[r²SCAN] TaMoO₄ (space group I4₁md): formation energy per atom = -2.54 eV/atom
[r²SCAN] Ni₄BeB (space group P6₂22): formation energy per atom = -0.25 eV/atom